[HSE06] Sb2Se2Te, As substituting for Te in a sheet, 1 in 7 (remark: doubtful: the k-points may have missed a band edge, or a crossing of bands): calculated gap between filled and empty levels = 0.102 eV
[PW91] 4H-Ge (P63/mmc), In substituting for Ge (site 2 of 2), 12.5% In (remark: doubtful): net spin moment of the cell = 0.133 μB, largest spin moment on one atom = 0.045 μB
[PBEsol] zinc blende indium bismuthide, (110) slab, film thickness 7.3 Å: ionization energy = 4.21 eV
[MACE-MPA-0 (machine-learned potential)] Sn2GeSiO8 (Cmm2), substitutional Bi on the Sn site (site 2 of 2), substituted fraction x = 1/4: substitution energy = 2.79 eV
[PBEsol] NbWS4 (Cm), nanosheet, number of layers: 1 (remark: doubtful: it includes the strain energy of another functional's geometry): formation energy = -1.03 eV/atom
[PBEsol] ordered Ga0.5Al0.5N (P4/mmm): lattice constant a = 2.926 Å, lattice constant c = 4.142 Å, density = 5.840 g/cm³, mean distance to the nearest neighbour = 2.069 Å, shortest distance between two atoms = 2.069 Å
[PBEsol] MgCdZn4O6 (P1), substitutional Mn on the Zn site (site 4 of 4), substituted fraction x = 1/8: net spin moment of the cell = 4.938 μB, largest spin moment on one atom = 3.794 μB
[PBE] InAlO3 (R3c): bulk modulus = 167 GPa